DFT results

Q: What does PBEsol on HSE06 geometries give for Cl on C's site in C [Fd-3m] (charge -2, spin 1/2, about Cs symmetry, nucleus: Cl with 3 C at 1.73 to 2.06 Å, part of the defect, 2.06 Å from the atom with the most spin)?
A: The quadrupole coupling eQVzz/h of ³⁵Cl is -57.8 MHz and the net spin on the atom (in its Voronoi cell) is 0.185 electrons.

Q: What does HSE06 give for a Cl–H defect pair (Cl_C–H_i) in 4H-CSi (4H polytype, charge -1, spin 1/2, on the hexagonal site of C, about C1 symmetry, nucleus: Cl with 3 Si at 2.15 to 2.47 Å, part of the defect, 2.47 Å from the atom with the most spin)?
A: The quadrupole coupling eQVzz/h of ³⁵Cl is -19.1 MHz, the field-gradient asymmetry η is 0.66, the net spin on the atom (in its Voronoi cell) is 0.020 electrons, the net s spin on the atom (in its PAW sphere) is 0.002 electrons, the net p spin on the atom (in its PAW sphere) is 0.010 electrons and the net d spin on the atom (in its PAW sphere) is 0.003 electrons.

Q: What does HSE06 give for a Cl–vacancy defect pair (Cl_O–V_Al) in sapphire (Al2O3) (charge -1, spin 1/2, about C1 symmetry, nucleus: Cl with 3 Al at 2.18 to 2.37 Å, part of the defect, 2.63 Å from the atom with the most spin)?
A: The quadrupole coupling eQVzz/h of ³⁵Cl is 14.9 MHz, the field-gradient asymmetry η is 0.36, the net spin on the atom (in its Voronoi cell) is 0.060 electrons, the net s spin on the atom (in its PAW sphere) is 0.005 electrons, the net p spin on the atom (in its PAW sphere) is 0.050 electrons and the net d spin on the atom (in its PAW sphere) is 0.001 electrons.

Task: estimate the HSE06 result for a substitutional Cl impurity in Si (charge +2, spin 1/2, about C2v symmetry, nucleus: Cl with 2 Si at 2.39 to 2.47 Å, part of the defect, 2.97 Å from the atom with the most spin).
Answer: quadrupole coupling eQVzz/h of ³⁵Cl -24.1 MHz, field-gradient asymmetry η 0.74, net spin on the atom (in its Voronoi cell) 0.054 electrons, net s spin on the atom (in its PAW sphere) 0.027 electrons, net p spin on the atom (in its PAW sphere) -0.008 electrons and net d spin on the atom (in its PAW sphere) 0.001 electrons

Q: What does HSE06 give for a Cl–vacancy defect pair (Cl_O–V_O) in monoclinic O2Zr (charge -2, spin 1/2, on the O site with 4 Zr at a mean 2.21 Å and the O site with 3 Zr at a mean 2.09 Å, about C1 symmetry, nucleus: Cl with 3 Zr at 2.41 to 2.59 Å and 3 O at 2.67 to 2.73 Å, part of the defect, 4.38 Å from the atom with the most spin)?
A: The quadrupole coupling eQVzz/h of ³⁵Cl is 8.59 MHz, the field-gradient asymmetry η is 0.70, the net spin on the atom (in its Voronoi cell) is 0.010 electrons, the net p spin on the atom (in its PAW sphere) is -0.002 electrons and the net d spin on the atom (in its PAW sphere) is 0.002 electrons.